{"formula": "ZrWMo2N4", "sg": "P2/m", "case": "+2% biaxial strain in the (010) plane", "xc": "PET-MAD-S 1.6 (machine-learned potential)", "volume [Å3/atom]": 10.8}
{"formula": "monoclinic PtTaTe4", "sg": "P2/m", "xc": "PBE+D3(BJ)", "a [angstrom]": 5.819, "length of lattice vector b [angstrom]": 3.843, "cell parameter along the c axis [angstrom]": 6.978, "density ρ [g/cm^3]": 9.435, "mean nearest-neighbour (NN) spacing [angstrom]": 2.736, "lattice parameter β (conventional cell) [degrees]": 91.19}
{"formula": "trigonal ordered Cd0.25Zn0.75O", "sg": "P3m1", "case": "ε_biax = +1.5% in the (0001) plane", "xc": "LAK", "remark": "doubtful: it includes the strain energy of another functional's geometry", "strain-induced change in total energy [meV atom⁻¹]": -5.113}
{"formula": "trigonal Ge2SbGaTe5", "sg": "P3m1", "xc": "rev-vdW-DF2", "a [angstrom]": 4.200, "cell parameter along the c axis [angstrom]": 16.73, "density ρ [g/cm^3]": 6.335, "mean nearest-neighbour (NN) spacing [angstrom]": 2.929}
{"formula": "tetragonal Mn2ReCSn", "sg": "P4/mmm", "case": "ε_biax = +1% in the (001) plane", "xc": "GGA-PBEsol", "volume [Å3/atom]": 12.6}
{"formula": "hexagonal W2TiCN2", "sg": "P-6m2", "xc": "PET-OMat-S (machine-learned potential)", "single-crystal elastic constant C44 [GPa]": 204.4, "Hill-averaged Poisson ratio": 0.216, "aggregate compressional wave velocity VP [km s⁻¹]": 7.236, "aggregate shear-wave velocity VS [km s⁻¹]": 4.357, "Debye temperature (elastic) [K]": 660.1}
{"formula": "monoclinic TaTiGe2Si2", "sg": "C2", "xc": "r²SCAN", "density of states N(E) averaged over approximately EF ± 0.2 eV [states/eV per atom]": 0.280}
{"formula": "monoclinic Ti7HfSi7Ge", "sg": "Pm", "case": "under 4.5 GPa pressure", "xc": "WC", "density of states N(E) averaged over approximately EF ± 0.4 eV [states/eV per atom]": 0.387}
{"formula": "TiSi6C7", "sg": "R3m", "case": "+0.75% uniaxial strain along [0001]", "xc": "PET-OMat-S (machine-learned potential)", "strain-induced change in total energy [meV atom⁻¹]": 0.843, "axial stress under uniaxial loading (tensile positive) [GPa]": 3.274}
{"formula": "rhombohedral HfGe4SiN8", "sg": "R3m", "xc": "DFT-LDA", "theoretical Eg (direct) [eV]": 1.927}
{"formula": "trigonal ordered Si0.5Ge0.5", "sg": "P3m1", "case": "uniaxial strain ε = +1.5% along [0001]", "xc": "GFN1-xTB (tight binding)", "volume [Å3/atom]": 23.3}
{"formula": "orthorhombic NiPdSi2", "sg": "Pmn21", "case": "ε_biax = -2% in the (100) plane", "xc": "PET-MAD-S 1.6 (machine-learned potential)", "strain-induced change in total energy [meV atom⁻¹]": 5.631, "half-trace of the in-plane stress tensor (compression negative) [GPa]": -3.297}